Calculated properties

Compound  System  Theory  Remark  Result
amorphous InGaZnO4 (a-InGaZnO4)  O atom (bonded to 1 In, 2 Ga and 1 Zn; 3.25 Å from the defect) at interstitial H (charge -1; as H on metal; nearest metals In at 1.8 Å, In at 2.2 Å, Zn at 2.4 Å, Ga at 3.1 Å and Ga at 3.3 Å)  r²SCAN  such values missed their lab check; a learned potential made the glass; usually not the lowest form at this charge; includes a lasting rearrangement of the glass  ¹⁷O QCC (C_Q) -2.16 MHz; asymmetry η_Q of the quadrupole coupling tensor 0.55
amorphous GaZnO_x (Ga/Zn = 2/1)  O atom (bonded to 3 Ga at 1.81 to 1.92 Å), non-defective cell, melt-quench realization 7  r²SCAN  such values missed their lab check; a learned potential made the glass  ¹⁷O QCC (C_Q) 5.30 MHz; asymmetry η_Q of the quadrupole coupling tensor 0.11
amorphous InZnO_x (In/Zn = 1/2)  O atom (bonded to 2 In and 2 Zn; 3.84 Å from the defect) at interstitial H (charge -1; as a hydroxyl; nearest metals Zn at 2.3 Å, Zn at 2.5 Å, In at 2.6 Å, In at 2.6 Å and In at 2.8 Å)  HSE06 on r2SCAN geometries  such values missed their lab check; a learned potential made the glass; it may ionize in a larger cell; metals trap two of the electrons, and in HSE06 such forms are almost never as stable as charge +1; includes a lasting rearrangement of the glass  ¹⁷O QCC (C_Q) 3.14 MHz
amorphous In-Ga-Zn oxide (In:Ga:Zn = 1:2:1)  O atom (bonded to 3 Ga and 1 Zn; 2.72 Å from the defect) at an O vacancy holding two H (charge 0; as two H on metals; the missing O was bonded to 2 Ga and 1 Zn; nearest metals Ga at 1.7 Å, Zn at 2.6 Å, Ga at 2.6 Å, Ga at 3.1 Å and Ga at 3.1 Å)  r²SCAN  such values missed their lab check; a learned potential made the glass; includes a lasting rearrangement of the glass  ¹⁷O QCC (C_Q) 4.03 MHz; asymmetry η_Q of the quadrupole coupling tensor 0.01
amorphous In-Ga-Zn-O (In:Ga:Zn = 1:1:4)  O atom (bonded to 4 Zn; 3.73 Å from the defect) at an O vacancy (charge 0; the missing O was bonded to 1 Ga and 2 Zn; nearest metals Ga at 1.5 Å, Zn at 1.7 Å, Zn at 2.2 Å, Zn at 3.1 Å and Zn at 3.2 Å)  HSE06 on r2SCAN geometries  such values missed their lab check; a learned potential made the glass  ¹⁷O QCC (C_Q) -2.35 MHz
amorphous InGaO_x (In/Ga = 2/1)  O atom (bonded to 1 In and 2 Ga; 2.98 Å from the defect) at interstitial H (charge -1; as H on metal; nearest metals In at 1.8 Å, In at 1.8 Å, Ga at 3.0 Å, Ga at 3.1 Å and In at 3.3 Å)  LAK on r2SCAN geometries  such values missed their lab check; a learned potential made the glass; usually not the lowest form at this charge  ¹⁷O QCC (C_Q) 5.16 MHz
amorphous Ga2O3 (a-Ga2O3)  O atom (bonded to 3 Ga; 3.16 Å from the defect) at an O vacancy holding two H (charge 0; as two H on metals; the missing O was bonded to 3 Ga; nearest metals Ga at 1.6 Å, Ga at 2.0 Å, Ga at 2.1 Å, Ga at 3.0 Å and Ga at 3.6 Å)  HSE06 on r2SCAN geometries  such values missed their lab check; a learned potential made the glass  ¹⁷O QCC (C_Q) 5.65 MHz
amorphous In-Ga-Zn oxide (In:Ga:Zn = 4:1:1)  O atom (bonded to 3 In and 1 Zn; 3.87 Å from the defect) at interstitial H (charge -1; as H on metal; nearest metals In at 1.8 Å, In at 3.1 Å, In at 3.4 Å, In at 3.5 Å and In at 3.5 Å)  r²SCAN  such values missed their lab check; a learned potential made the glass; usually not the lowest form at this charge; the sign means little, as η is near 1  ¹⁷O QCC (C_Q) -1.80 MHz; asymmetry η_Q of the quadrupole coupling tensor 0.91
amorphous In2O3 (a-In2O3)  O atom (bonded to 4 In; 2.90 Å from the defect) at interstitial H (charge +1; as a hydroxyl; nearest metals In at 2.4 Å, In at 2.4 Å, In at 2.5 Å, In at 2.7 Å and In at 3.5 Å)  LAK on r2SCAN geometries  such values missed their lab check; a learned potential made the glass; the structure isn't a minimum in HSE06  ¹⁷O QCC (C_Q) -1.13 MHz
amorphous InGaO_x (In/Ga = 1/5)  O atom (bonded to 1 In and 2 Ga; 2.94 Å from the defect) at interstitial H (charge -1; as a hydroxyl; nearest metals Ga at 2.3 Å, Ga at 2.8 Å, Ga at 2.8 Å, Ga at 2.8 Å and Ga at 3.2 Å)  r²SCAN  such values missed their lab check; a learned potential made the glass; the structure isn't a minimum in HSE06; metals trap two of the electrons, and in HSE06 such forms are almost never as stable as charge +1  ¹⁷O QCC (C_Q) 6.12 MHz; asymmetry η_Q of the quadrupole coupling tensor 0.43
amorphous InZnO_x (In/Zn = 2/1)  O atom (bonded to 3 In and 1 Zn; 3.91 Å from the defect) at an O vacancy (charge +2; the missing O was bonded to 1 In and 3 Zn; nearest metals Zn at 1.9 Å, Zn at 2.3 Å, Zn at 2.4 Å, In at 2.5 Å and In at 3.3 Å)  HSE06 on r2SCAN geometries  such values missed their lab check; a learned potential made the glass  ¹⁷O QCC (C_Q) -2.35 MHz
amorphous In-Ga-Zn-O (In:Ga:Zn = 3:1:1)  O atom (bonded to 2 In and 2 Zn at 1.94 to 2.32 Å), non-defective cell, melt-quench realization 5  HSE06 on r2SCAN geometries  such values missed their lab check; a learned potential made the glass  ¹⁷O QCC (C_Q) -1.75 MHz
amorphous In-Ga-Zn oxide (In:Ga:Zn = 3:2:1)  O atom (bonded to 4 In; 3.00 Å from the defect) at an O vacancy (charge +2; the missing O was bonded to 3 In and 1 Ga; nearest metals In at 2.3 Å, In at 2.4 Å, Ga at 2.4 Å, In at 2.5 Å and Ga at 3.7 Å)  r²SCAN  such values missed their lab check; a learned potential made the glass  ¹⁷O QCC (C_Q) -2.52 MHz; asymmetry η_Q of the quadrupole coupling tensor 0.70
amorphous GaZnO_x (Ga/Zn = 1/1)  O atom (bonded to 1 Ga and 2 Zn; 3.20 Å from the defect) at interstitial H (charge -1; as a hydroxyl; nearest metals Zn at 2.3 Å, Zn at 2.5 Å, Zn at 2.6 Å, Zn at 2.6 Å and Ga at 2.8 Å)  r²SCAN  such values missed their lab check; a learned potential made the glass; metals trap two of the electrons  ¹⁷O QCC (C_Q) 4.05 MHz; asymmetry η_Q of the quadrupole coupling tensor 0.54
amorphous In-Ga-Zn-O (In:Ga:Zn = 2:1:1)  O atom (bonded to 2 In and 2 Ga at 1.85 to 2.39 Å), non-defective cell, melt-quench realization 8  r²SCAN  such values missed their lab check; a learned potential made the glass  ¹⁷O QCC (C_Q) -3.05 MHz; asymmetry η_Q of the quadrupole coupling tensor 0.55
amorphous In-Ga-Zn oxide (In:Ga:Zn = 5:1:6)  O atom (bonded to 1 In, 1 Ga and 2 Zn; 2.30 Å from the defect) at interstitial H (charge -1; as a hydroxyl; nearest metals Zn at 2.4 Å, Zn at 2.4 Å, Zn at 2.4 Å, Ga at 2.6 Å and In at 2.7 Å)  LAK on r2SCAN geometries  such values missed their lab check; a learned potential made the glass; it may ionize in a larger cell; metals trap two of the electrons, and in HSE06 such forms are almost never as stable as charge +1; includes a lasting rearrangement of the glass  ¹⁷O QCC (C_Q) -1.94 MHz